Calculated properties

r²SCAN+rVV10 predicts that polar o-HfO2 (011) (bulk Pmn2_1, free-standing slab, 5 cation layers) (indexed on a 3.4 × 5.1 × 3.8 Å cell, at -3% biaxial strain, bare, faces named by its polarization as cut) (remark: not checked against measurements; the film left that phase as it relaxed, and what it became depends on the search) has an interlayer spacing between cation layers 1 and 2 (numbered from the positively polarized surface) of 3.223 Å, an interlayer spacing between cation layers 2 and 3 (numbered from the positively polarized surface) of 3.242 Å, an interlayer spacing between cation layers 3 and 4 (numbered from the positively polarized surface) of 3.242 Å and an interlayer spacing between cation layers 4 and 5 (numbered from the positively polarized surface) of 3.223 Å.
r²SCAN+rVV10 predicts that an antipolar Pbca Hf0.5Zr0.5O2 (210) slab in vacuum (8 cation layers) (indexed on a 10.0 × 5.2 × 5.1 Å cell, Hf and Zr in alternate planes, with 6 H2O taken up on each face per 73 Å² cell) (remark: not checked against measurements; sensitive to the arrangement of H) has an interlayer separation Δz between cation planes 1 and 2 (plane 1 on the higher-vacuum-level side) of 1.602 Å, an interlayer separation Δz between cation planes 2 and 3 (plane 1 on the higher-vacuum-level side) of 2.030 Å, an interlayer separation Δz between cation planes 3 and 4 (plane 1 on the higher-vacuum-level side) of 1.583 Å, an interlayer separation Δz between cation planes 4 and 5 (plane 1 on the higher-vacuum-level side) of 2.048 Å, an interlayer separation Δz between cation planes 5 and 6 (plane 1 on the higher-vacuum-level side) of 1.582 Å and an interlayer separation Δz between cation planes 6 and 7 (plane 1 on the higher-vacuum-level side) of 2.032 Å.
r²SCAN+rVV10 predicts that a freestanding (111)-oriented brookite (Pbca) TiO2 film 4 cation layers thick (indexed on a 9.2 × 5.4 × 5.1 Å cell, with 4 H2O taken up on each face per 74 Å² cell) (remark: not checked against measurements) has an interlayer separation Δz between cation planes 1 and 2 (plane 1 at the surface, two-face average) of 3.470 Å and an interlayer separation Δz between cation planes 2 and 3 (plane 1 at the surface, two-face average) of 3.449 Å.